DFT results

Compound & Space group & System & Theory & Result \\
\hline
Ga$_2$InAs$_2$Sb & Imm2 & (001)-plane biaxial strain: -2% & PET-OMat-S (machine-learned potential) & E$_{strained}$ − E$_{unstrained}$ 5.358 meV/atom; half-trace of the in-plane stress tensor (compression negative) -1.583 GPa \\
Co$_6$NbTi & P4/mmm & (001)-plane biaxial strain: +0.75% & PET-OMat-S (machine-learned potential) & E$_{strained}$ − E$_{unstrained}$ 1.017 meV/atom; half-trace of the in-plane stress tensor (compression negative) 1.820 GPa \\
Pt10HgPbSi2 & Pmmm & -1% biaxial strain in the (100) plane & PET-OMat-S (machine-learned potential) & E$_{strained}$ − E$_{unstrained}$ 1.737 meV/atom; half-trace of the in-plane stress tensor (compression negative) -1.729 GPa \\
Pb2SnTiO6 & P4mm & -2% biaxial strain in the (001) plane & r²SCAN & E$_{strained}$ − E$_{unstrained}$ 7.218 meV/atom; half-trace of the in-plane stress tensor (compression negative) -3.605 GPa \\
Cs4LiAgV2O8 & Cm & -3% uniaxial strain along [100] & MACE-MPA-0 (machine-learned potential) & E$_{strained}$ − E$_{unstrained}$ 1.009 meV/atom; uniaxial stress (+ tensile, − compressive) -0.550 GPa \\
Fe3C & Pnma & +1.5% biaxial strain in the (100) plane, other dimensions held & MACE-MPA-0 (machine-learned potential) & E$_{strained}$ − E$_{unstrained}$ 5.978 meV/atom; half-trace of the in-plane stress tensor (compression negative) 6.673 GPa \\
γ-silicon nitride & Fd$\bar{3}$m & (001)-plane biaxial strain: +1.5% & GGA-PBEsol & E$_{strained}$ − E$_{unstrained}$ 6.601 meV/atom; half-trace of the in-plane stress tensor (compression negative) 8.277 GPa \\
3C-silicon carbide & - & (001)-plane biaxial strain: +1% & PET-OMat-S (machine-learned potential) & E$_{strained}$ − E$_{unstrained}$ 2.699 meV/atom; half-trace of the in-plane stress tensor (compression negative) 4.077 GPa \\